We ran r2SCAN on HSE06 geometries on Sc on Hf's site in HfO2 [Pca21] (charge +1, spin 1, about C1 symmetry, nucleus: O with 3 Hf at 2.02 to 2.22 Å, 2.57 Å from the atom with the most spin) (remark: a lower, rearranged state exists; the electron may be partly the host's own; in a test radical the isotropic part was over 25% off the all-electron value) and found that its ¹⁷O isotropic hyperfine coupling constant is -9.40 MHz and its A_dip(¹⁷O) (A∥ = A_iso + 2A_dip) is -8.98 MHz. We ran r2SCAN on HSE06 geometries on an Ag-on-Hf substitution (Ag(Hf)) in ordered Hf0.5Zr0.5O2 [Pc] (polar orthorhombic phase, Hf and Zr in alternate (001) planes, charge +1, spin 1, about C1 symmetry, nucleus: O with 2 Zr at 2.10 to 2.11 Å, 1 O at 2.19 Å and 1 Hf at 2.67 Å, 4.67 Å from the atom with the most spin) (remark: a lower, rearranged state exists; in a test radical the isotropic part was over 25% off the all-electron value) and found that its ¹⁷O isotropic hyperfine coupling constant is -38.1 MHz and its A_dip(¹⁷O) (A∥ = A_iso + 2A_dip) is -43.2 MHz. We ran DD-PBE0 on HSE06 geometries on the Hf–Y complex (Hf(Al)–Y(Al)) in alpha-alumina (charge 0, spin 1/2, about C3 symmetry, nucleus: O with 3 Al at 1.84 to 1.98 Å and 1 Hf at 2.04 Å, 2.04 Å from the atom with the most spin, mean of 3 alike) and found that its ¹⁷O isotropic hyperfine coupling constant is 0.67 MHz, its A_dip(¹⁷O) (A∥ = A_iso + 2A_dip) is -2.59 MHz and its spin density integrated over the atom's Voronoi cell is 0.031 electrons. We ran PBEsol on HSE06 geometries on the Nb–H complex (Nb(Zr)–H(i)) in monoclinic zirconia (charge +1, spin 1/2, about C1 symmetry, nucleus: O with 1 H at 1.93 Å, 1 Nb at 2.05 Å and 2 Zr at 2.10 to 2.16 Å, 2.05 Å from the atom with the most spin) and found that its ¹⁷O isotropic hyperfine coupling constant is 3.69 MHz, its A_dip(¹⁷O) (A∥ = A_iso + 2A_dip) is -3.10 MHz, its oxygen-17 quadrupole coupling constant (QCC) is -1.46 MHz and its spin density integrated over the atom's Voronoi cell is 0.032 electrons.